DFT results

| Compound | System | Functional | Remark | Result |
|---|---|---|---|---|
| V_Al near the interfaces of SiO2 on polar-terminated Al0.25Ga0.75N | IF 1, metal-face (0001) Al0.25Ga0.75N against SiO2, depth 5.8 Å in Al0.25Ga0.75N, NN: 4 N | HISS | one site in one model; not converged with the cell's size; an unsure charge correction; the same calculation in HSE06 missed its lab check | E(-2/-3) − EV, with EV of Al0.25Ga0.75N 2.79 eV |
| wurtzite ZnO(10-10) bearing 11.9 F per nm² after fluorination | O atom (in C5HF6O2; bonded to C, and to Zn of the surface) of reacted hexafluoroacetylacetone (enol) (split into C5HF6O2 (on Zn) and H (on O)), surface coverage 0.75 nm⁻² | r²SCAN+rVV10 | the surface is metastable, as it has a lower form; other products may be lower | length of the O–C bond 1.26 Å; adsorbate–surface O–Zn bond length 2.13 Å; height above the topmost non-hydrogen atom of the adsorbate-free surface -0.3 Å |
| an extra Ir atom in amorphous TiSi2O6 | charge +1, mean over cells' lowest sites | DFT (r2SCAN) | a learned potential made the glass | net Bader charge of Ir 0.68 e; net spin moment 0.0 μB |
| (0001)-oriented hexagonal La2O3 with a hydroxylated surface carrying 10.0 OH sites per nm² | O atom (in C7H12HfNO; bonded to H and Hf, and to La of the surface; accepting an H bond from O) of the adsorbed product of the step O-Hf(C5H5)(NMe2)2* + H2O → O-Hf(C5H5)(NMe2)(OH)* + HNMe2 (earlier: HfCp(NMe2)3 binds at O-H and loses NMe2 as HNMe2), surface coverage 0.83 nm⁻² | HSE06 ΔSCF on r²SCAN+rVV10 geometries | its lab check passed, but had no case like this; one of several forms of this termination; the surface is metastable, as it has a lower form; the product may have lower forms; a little less sure, as it converged slowly | O 1s core-level binding energy (CLBE, from the surface's pre-adsorption vacuum level, aligned to one measured peak) 534.99 eV |